Os2Al3 (space group I4/mmm), 0.2 at.% excess Os by RPBE + transition-state theory with r2SCAN vibrations (remark: the same calculation in r2SCAN missed its lab check on diffusion in compounds; a lower path may exist; uses lower magnetic states in which it wasn't relaxed) → Ea(Os, ∥ c, 300 °C) for net transport, non-tracer 3.76 eV, base-10 logarithm of the net-transport diffusion coefficient of osmium along [001], as distinct from its tracer value, in cm²/s at 100 °C -52.9, base-10 logarithm of the net-transport diffusion coefficient of osmium along [001], as distinct from its tracer value, in cm²/s at 300 °C -35.2, base-10 logarithm of the net-transport diffusion coefficient of osmium along [001], as distinct from its tracer value, in cm²/s at 400 °C -30.2